crystal	symmetry	case	functional	result
Mn2GaCr3S8	R-3m	T = 600 K	r2SCAN meta-GGA	a-axis lattice thermal conductivity of a single 100 nm grain 3.2 W/m·K; intragrain lattice thermal conductivity along b for a grain size of 100 nm 3.2 W/m·K; intragrain lattice thermal conductivity along c for a grain size of 100 nm 3.0 W/m·K
Ti4SiN3	P6_3/mmc	T = 600 K	r2SCAN meta-GGA	frequency below which phonons contribute 50% of κ_L 139 cm⁻¹; frequency below which phonons contribute 90% of κ_L 245 cm⁻¹
Ca6Ni5O15	P2_1	-	r2SCAN+U	average on-site IFC (Ca) 114 N/m; average on-site IFC (Ni) 507 N/m; average on-site IFC (O) 196 N/m
iron(III) tantalate	Pbcn	-	r2SCAN+U	average Fe vibrational frequency ω_av 232 cm⁻¹; average Ta vibrational frequency ω_av 177 cm⁻¹; average O vibrational frequency ω_av 455 cm⁻¹